germanium-I, complex of substitutional P and the H interstitial (P$_{Ge}$–H$_{i}$), C3v-symmetric defect of charge 0, computed at the measured unit-cell dimensions
functional: r²SCAN
remark: the structure may be metastable in r2SCAN
d(H–Ge) at the defect (64-atom host supercell, 1 k-point): 1.599 Å
average distance between the defect P and its 3 neighbouring Ge atoms in a supercell of 64 lattice sites sampled at a single k-point: 2.380 Å
net spin magnetic moment: 0 μ_B